Simulation summary

1. wurtzite InN [P63mc], (10-10) surface, 9.2 Å film: HSE06 hybrid DFT ionization potential 5.66 eV
2. 1T-HfS₂ [P-3m1], ultrathin sheet, 2 layers thick: rev-vdW-DF2 ionization potential 6.61 eV
3. ordered AlP₀.₄As₀.₆(11-20) [R3m], slab thickness = 5.9 Å: r2SCAN meta-GGA ionization potential 5.64 eV
4. ordered In₀.₂₅Al₀.₇₅As(010) [Cm], slab thickness = 4.1 Å: DFT (PBEsol) ionization potential 5.66 eV
5. Hf3S2Se2Te2 [C2/m], sheet, 2 layers: r²SCAN+D3(BJ) ionization potential 4.97 eV
6. Cd3SSeTe [Imm2], (100) surface, 6.6 Å film: DFT (PBE) ionization potential 5.37 eV
7. SnO [Pmn2₁], ultrathin sheet, 4 layers thick: optB86b-vdW ionization potential 5.07 eV; vs expt.: SnO (P4/nmm): ionisation energy = 4.65 eV (film, p-type, measured in air, photoelectron spectroscopy in air)
8. MgV2O6 [C2/m], (010) surface, 6.9 Å film: BLYP ionization potential 7.26 eV
9. LaAlTe₃(100) [I-4m2], slab thickness = 8.8 Å: PBE+D3(BJ) ionization potential 5.53 eV
10. In₂GaP₂As(010) [Imm2], slab thickness = 8.3 Å: PBEsol+D3 ionization potential 5.05 eV
11. Pb₂O₃(010) [Cmcm], slab thickness = 11.1 Å: vdW-DF2 ionization potential 5.34 eV
12. InS [C2/m], ultrathin sheet, 2 layers thick: PBEsol+D3(BJ) ionization potential 5.77 eV
13. ZrO2 [Pca21], (100) surface, 10.6 Å film: r2SCAN meta-GGA ionization potential 7.42 eV
14. AlSb [F-43m], (110) surface, 4.4 Å film: DFT (PBE) ionization potential 5.13 eV; vs expt.: ionisation energy = 5.22 eV (single crystal, (110) face, 2e+17 carriers per cm³, 300 K, p-type, photoemission threshold)
15. A7 Sb(0001), slab thickness = 3.7 Å: DFT (PBE) ionization potential 5.07 eV
16. GaAs, (110)-oriented slab, slab thickness of about 8 Å: DFT (PBEsol) ionization potential 5.00 eV